Task: estimate the HSE06 hybrid DFT result for Mg on In's site next to a vacancy of O in bixbyite In2O3 (Ia-3) (charge +2, spin 1/2, on the In site with 6 O at a mean 2.19 Å, about C1 symmetry, nucleus: In with 5 O at 2.10 to 2.21 Å, 2.61 Å from the atom with the most spin) (remark: the isotropic part lacks core polarization).
Answer: principal ¹¹⁵In hyperfine value (smallest in size) -152 MHz, principal ¹¹⁵In hyperfine value (middle in size) -155 MHz and principal ¹¹⁵In hyperfine value (largest in size) -156 MHz

Q: What does HSE06 hybrid DFT give for a Fe atom occupying a Ga lattice site (Fe(Ga)) in IGZO (P2/m, monoclinic) (Ga and Zn ordered in rows, charge +1, spin 2, about Cs symmetry, nucleus: In with 6 O at 2.13 to 2.33 Å, 3.66 Å from the atom with the most spin, mean of 2 alike) (remark: the isotropic part lacks core polarization)?
A: The principal ¹¹⁵In hyperfine value (smallest in size) is 4.42 MHz, the principal ¹¹⁵In hyperfine value (middle in size) is 4.55 MHz and the principal ¹¹⁵In hyperfine value (largest in size) is 6.67 MHz.